When a TaTi<sub>2</sub>Zn<sub>6</sub>(10-10) slab (#191) (18.9 Å film) is calculated with HSE06 hybrid DFT, the D(E) averaged from about 0.2 eV below to about 0.2 eV above E<sub>F</sub> is 0.509 states/eV per atom.
When an ordered Mg<sub>0.2</sub>Cd<sub>0.8</sub>Se<sub>0.2</sub>Te<sub>0.8</sub>(010) slab (#8) (6.8 Å film) is calculated with PET-MAD-S 1.6 (machine-learned potential), the E<sub>surf</sub> is 0.35 J/m2.
When a Ti<sub>Cu</sub> center in AlCuTe<sub>2</sub> (#122) (1 in 8) is calculated with r2SCAN meta-GGA, the calculated maximum gap around the Fermi energy is 0.584 eV and the calculated highest occupied to lowest unoccupied eigenvalue gap is 0.000 eV. In experiments on undoped AlCuTe2 (chalcopyrite, I-42d), the band gap is 2.06 eV (300 K).
We ran HSE06 hybrid DFT on an Ag<sub>Pt</sub> center in PtRh<sub>2</sub> (#164) (1 in 9) and found that its substitution energy is 0.90 eV.
We ran DFT (PBEsol) on Bi substituting for Pb in Pb3Zn3V2TeO14 (P321) (1 in 6) and found that its total magnetic moment per cell is 0.917 Bohr magnetons and its largest local magnetic moment (spin contribution) is 0.258 Bohr magnetons.
We ran MS-B86bl on Re substituting for Mo in MoCoNi2Si5 (I-4m2) (1 in 5) (remark: doubtful: it includes the strain energy of another functional's geometry) and found that its substitution energy is 0.68 eV.
When a neutral La vacancy (next to 2 As and 4 Se) in La2AsSe (P4/mmm) (32-atom cell) is calculated with DFT (PBEsol), the D(E) averaged from about 0.4 eV below to about 0.4 eV above E<sub>F</sub> is 0.332 states/eV per atom.
We ran r2SCAN meta-GGA on the (100) surface of Fe3PtNi2 (Pmma) (3.6 Å film) and found that its vacuum work function is 4.76 eV.
When Al2Ga2PSb3 (Amm2) is calculated with DFT (PBEsol), the mean atomic volume is 26.6 Å³ per atom.
When Se substituting for P in InGa2AlP4 (I-4) (1 in 16) is calculated with SOGGA, the substitution energy is 0.54 eV.
We ran DFT (PBEsol) on an Al<sub>3</sub>PdRh<sub>2</sub>Zr<sub>3</sub>(10-10) slab (#189) (12.3 Å film) and found that its D(E) averaged from about 0.2 eV below to about 0.2 eV above E<sub>F</sub> is 0.749 states/eV per atom.
When an AsHSr(110) slab (#11) (6.3 Å film) is calculated with HISS, the E<sub>vac</sub> − E<sub>CBM</sub> is 2.06 eV.
When Al<sub>4</sub>Rh<sub>3</sub>Ru (#47) is calculated with r2SCAN+D3(BJ)-ATM, the D(E) averaged from about 0.4 eV below to about 0.4 eV above E<sub>F</sub> is 0.177 states/eV per atom.
When C<sub>2</sub>Ca<sub>2</sub>Ni (#164) is calculated with HSE06 hybrid DFT (remark: doubtful: it includes the strain energy of another functional's geometry), the E<sub>form</sub> is -0.11 eV atom⁻¹.
When an AuPd<sub>5</sub>(010) slab (#65) (11.7 Å film) is calculated with WC (remark: doubtful: it includes the strain energy of another functional's geometry), the E<sub>surf</sub> is 2.02 J/m2.
When a sheet of Li2HfCl6 (R-3) (1 layer) is calculated with HSE06+D3, the calculated energy band gap is 5.70 eV.
We ran r2SCAN+SOC on an As<sub>Te</sub> center (next to 5 Pb and 1 Sn) in HgPb<sub>3</sub>Sn<sub>2</sub>Te<sub>6</sub> (#6) (1 in 12) (remark: doubtful: it includes the strain energy of another functional's geometry) and found that its substitution energy is 0.94 eV.
When Ga<sub>2</sub>Pd<sub>2</sub>YZn (#164) is calculated with r2SCAN meta-GGA, the mean atomic volume is 17.6 Å³ per atom.
We ran OFR2 on B<sub>2</sub>FeMn (#26) (remark: doubtful: it includes the strain energy of another functional's geometry) and found that its energy of mixing ΔE<sub>mix</sub> (reference states: MnB and FeB, both in space group Pnma) is -9.790 meV atom⁻¹.
When the iron cobalt indium nitride FeCo$_2$InN (P4/mmm) is calculated with r2SCAN meta-GGA, the D(E) averaged from about 0.4 eV below to about 0.4 eV above E<sub>F</sub> is 0.457 states/eV per atom, the spin polarization near E<sub>F</sub> is -56.26 % and the largest local magnetic moment (spin contribution) is 2.275 Bohr magnetons.
We ran N12 on a BrF<sub>2</sub>Rb(11-20) slab (#166) (6.8 Å film) (remark: doubtful: it includes the strain energy of another functional's geometry) and found that its E<sub>surf</sub> is 0.10 J/m2.
When the (001) surface of Rh2B (Pnnm) (6.3 Å film) is calculated with HSE06 hybrid DFT, the D(E) averaged from about 0.2 eV below to about 0.2 eV above E<sub>F</sub> is 0.558 states/eV per atom.
When a Ge<sub>2</sub>Hf<sub>2</sub>Pt(010) slab (#12) (4.0 Å film) is calculated with HSE06 hybrid DFT (remark: doubtful: it includes the strain energy of another functional's geometry), the E<sub>surf</sub> is 1.73 J/m2.
We ran r2SCAN meta-GGA on an Al<sub>2</sub>NiTi(110) slab (#123) (6.0 Å film) and found that its D(E) averaged from about 0.2 eV below to about 0.2 eV above E<sub>F</sub> is 0.916 states/eV per atom.